Calculated properties

compound & case & method & remark & result \\
\hline
amorphous In-Ga-Zn oxide (In:Ga:Zn = 2:1:2) & Zn atom (bonded to 4 O; 3.61 Å from the defect) at an O vacancy holding one H (charge -1; as H on metal; the missing O was bonded to 3 In; nearest metals In at 2.1 Å, In at 2.1 Å, In at 2.2 Å, Ga at 3.3 Å and In at 3.3 Å) & HSE06 on r2SCAN geometries & such values missed their lab check; a learned potential made the glass; metals trap two of the electrons, and in HSE06 such forms are almost never as stable as charge +1; the sign means little, as η is near 1 & ⁶⁷Zn quadrupolar coupling constant C_Q 25.4 MHz \\
amorphous phase of In-Ga-Zn-O with 1:2:1 cation stoichiometry & Zn atom (bonded to 5 O; 3.29 Å from the defect) at an O vacancy holding two H (charge 0; as two H on metals; the missing O was bonded to 1 In, 2 Ga and 1 Zn; nearest metals Ga at 1.8 Å, Ga at 2.1 Å, In at 2.1 Å, Zn at 2.6 Å and Zn at 3.6 Å) & r²SCAN & such values missed their lab check; a learned potential made the glass & ⁶⁷Zn quadrupolar coupling constant C_Q -17.8 MHz; η (EFG) 0.21 \\
amorphous phase of In-Ga-Zn-O with 1:3:6 cation stoichiometry & Zn atom (bonded to 4 O; 3.75 Å from the defect) at an O vacancy (charge +2; the missing O was bonded to 4 Zn; nearest metals Zn at 2.2 Å, Zn at 2.3 Å, Zn at 2.5 Å, Zn at 2.6 Å and Zn at 2.7 Å) & LAK on r2SCAN geometries & such values missed their lab check; a learned potential made the glass & ⁶⁷Zn quadrupolar coupling constant C_Q -17.4 MHz \\
amorphous GaZnO_x (Ga/Zn = 1/2) & Zn atom (neighbours O at 1.91, 1.91 and 2.03 Å; H at 1.71 Å; nearest metal Zn at 2.61 Å; 1.71 Å from the defect) at an O vacancy holding two H (charge 0; as two H on metals; the missing O was bonded to 1 Ga and 3 Zn; nearest metals Zn at 1.6 Å, Ga at 1.9 Å, Zn at 1.9 Å, Zn at 3.0 Å and Zn at 3.2 Å) & HSE06 on r2SCAN geometries & such values missed their lab check; a learned potential made the glass & ⁶⁷Zn quadrupolar coupling constant C_Q 21.2 MHz; η (EFG) 0.42 \\